Simulation summary

Q: What does PBEsol give for the (11-20) surface of zirconium carbosulfide MAX phase (5.1 Å thick film)?
A: The density of states within about 0.2 eV of the Fermi energy is 0.470 states/eV per atom.

Task: estimate the PBE result for the (110) surface of γ-titanium aluminide (11.9 Å thick film).
Answer: density of states within about 0.2 eV of the Fermi energy 0.912 states/eV per atom

Q: What does PBEsol give for the (100) surface of GaPb2Sn2 (P2/c) (12.2 Å thick film)?
A: The density of states within about 0.2 eV of the Fermi energy is 0.440 states/eV per atom.

Task: estimate the PBE+D3 result for a (100)-oriented film of calcium diazenide (thickness ≈ 9 Å, Ba substituted for the outermost Ca).
Answer: density of states within about 0.2 eV of the Fermi energy 0.622 states/eV per atom

Q: What does r²SCAN give for a 2D slab of Mn2SbPSe6 (R3) (1-layer)?
A: The density of states within about 0.2 eV of the Fermi energy is 0.251 states/eV per atom, the spin polarization around the Fermi energy is 99.46 % and the largest local magnetic moment (spin contribution) is 3.978 μB.

Task: estimate the PBE result for TaMoN2 (P-3m1).
Answer: density of states within about 0.2 eV of the Fermi energy 0.389 states/eV per atom

Q: What does r²SCAN give for CoPt2Ni2 (Imm2)?
A: The density of states within about 0.2 eV of the Fermi energy is 0.929 states/eV per atom, the spin polarization around the Fermi energy is -66.76 % and the largest local magnetic moment (spin contribution) is 2.081 μB.

Q: What does PBEsol give for a (110)-oriented film of BPC2 (thickness ≈ 11 Å, indexed as {112} in the underlying tetragonal cell, Al substituted for the outermost B)?
A: The density of states within about 0.2 eV of the Fermi energy is 0.131 states/eV per atom.

Q: What does PBEsol give for PtSn4 (Ccce)?
A: The density of states within about 0.2 eV of the Fermi energy is 0.318 states/eV per atom.

Task: estimate the PBE result for the (110) surface of β-PdCu (10.7 Å thick film) (remark: doubtful).
Answer: density of states within about 0.2 eV of the Fermi energy 0.739 states/eV per atom

Task: estimate the PBEsol result for the (11-20) surface of ZrTiN2 (R-3m) (7.8 Å film) (remark: doubtful).
Answer: density of states within about 0.2 eV of the Fermi energy 0.477 states/eV per atom

Task: estimate the PBEsol result for the (110) surface of platinum (9.8 Å thick film).
Answer: density of states within about 0.2 eV of the Fermi energy 1.923 states/eV per atom

Q: What does r²SCAN give for the (100) surface of indium (I4/mmm) (7.7 Å thick film) (remark: doubtful)?
A: The density of states within about 0.2 eV of the Fermi energy is 0.418 states/eV per atom.

Task: estimate the r²SCAN result for the (110) surface of FeCoNi2 (Pmm2) (6.1 Å thick film).
Answer: density of states within about 0.2 eV of the Fermi energy 0.897 states/eV per atom, spin polarization around the Fermi energy -66.64 % and largest local magnetic moment (spin contribution) 3.117 μB

Task: estimate the LDA result for the (110) surface of TiNi2Al (Fm-3m) (8.3 Å film).
Answer: density of states within about 0.2 eV of the Fermi energy 0.758 states/eV per atom

Task: estimate the PBE result for the (001) surface of rock-salt zirconium carbide (Fm-3m) (4.7 Å thick film).
Answer: density of states within about 0.2 eV of the Fermi energy 0.100 states/eV per atom

Q: What does PBE give for the (010) surface of TaNbAsP (Imm2) (5.1 Å thick film)?
A: The density of states within about 0.2 eV of the Fermi energy is 0.994 states/eV per atom.

Task: estimate the LDA result for the (100) surface of YAg2 (I4/mmm) (9.1 Å thick film).
Answer: density of states within about 0.2 eV of the Fermi energy 0.579 states/eV per atom

Q: What does LDA give for orthorhombic TaNi3?
A: The density of states within about 0.2 eV of the Fermi energy is 0.631 states/eV per atom.

Task: estimate the PBEsol result for a (101)-oriented film of MoCo (film thickness ~8 Å, {111}-oriented with respect to the parent cubic axes, Ir in place of the outermost Co).
Answer: density of states within about 0.2 eV of the Fermi energy 1.030 states/eV per atom

Q: What does PBE give for B33 ZrNi (Cmcm)?
A: The density of states within about 0.2 eV of the Fermi energy is 0.699 states/eV per atom and the average vF is 3.110 10⁵ m/s.

Q: What does PBE give for the (010) surface of CuAl3 (C2/m) (8.3 Å film) (remark: doubtful)?
A: The density of states within about 0.2 eV of the Fermi energy is 0.349 states/eV per atom.

Task: estimate the PBE result for the (110) surface of NiCu (C2/m) (4.8 Å thick film) (remark: doubtful).
Answer: density of states within about 0.2 eV of the Fermi energy 1.323 states/eV per atom

Task: estimate the PBEsol result for the (10-10) surface of Ta2NbN3 (P-62m) (9.0 Å thick film).
Answer: density of states within about 0.2 eV of the Fermi energy 0.489 states/eV per atom

Task: estimate the PBE result for a 2D slab of 3R-niobium disulfide (R3m) (1-layer).
Answer: density of states within about 0.2 eV of the Fermi energy 0.868 states/eV per atom

Q: What does revPBE give for a (10-10)-oriented film of nickel (thickness t ≈ 9 Å)?
A: The density of states within about 0.2 eV of the Fermi energy is 1.874 states/eV per atom, the spin polarization around the Fermi energy is -81.66 % and the largest local magnetic moment (spin contribution) is 0.720 μB.

Task: estimate the PBE result for the (110) surface of Heusler LiAg2Sn (Fm-3m) (9.3 Å film).
Answer: density of states within about 0.2 eV of the Fermi energy 0.283 states/eV per atom

Q: What does LDA give for the (100) surface of ZrTi2N3 (C2/m) (6.5 Å film)?
A: The density of states within about 0.2 eV of the Fermi energy is 0.418 states/eV per atom.

Task: estimate the PBE result for a (11-20)-oriented film of niobium nitride (thickness ≈ 9 Å, Hf substituted for the outermost Nb).
Answer: density of states within about 0.2 eV of the Fermi energy 0.561 states/eV per atom

Task: estimate the PBE result for GaAlNP (R3m).
Answer: density of states within about 0.2 eV of the Fermi energy 0.157 states/eV per atom and average vF 4.752 10⁵ m/s

Q: What does PW91 give for the (001) surface of orthorhombic Ti3Sn (7.1 Å thick film)?
A: The density of states within about 0.2 eV of the Fermi energy is 1.831 states/eV per atom.

Task: estimate the PBE result for the (100) surface of orthorhombic iridium monosilicide (8.4 Å thick film).
Answer: density of states within about 0.2 eV of the Fermi energy 0.641 states/eV per atom